Simulation summary

Q: What does RPBE ΔSCF on r2SCAN+rVV10 geometries give for a surface Co atom (bonded to 7 Si, and to S of the adsorbate; 0.5 Å below the adsorbate-free surface's top heavy atom) beside intact adsorbed thiophene on adsorbate-free CoSi₂(111) cut to expose an intact Si-Co-Si sandwich layer (coverage 0.91 per nm²) (remark: its lab check passed, but had no case like this)?
A: The Co 2p3/2 binding energy shift relative to the substrate peak is -0.06 eV.

Task: estimate the PBEsol ΔSCF on r2SCAN+rVV10 geometries result for a surface Co atom (bonded to 9 Co, and to 2 C of the adsorbate; 0.1 Å above the adsorbate-free surface's top heavy atom) beside intact adsorbed aniline on clean Co(0001) (coverage 1.19 per nm²) (remark: its lab check passed, but had no case like this; about the mean of a spin-split line).
Answer: Co 2p3/2 binding energy shift relative to the substrate peak -0.14 eV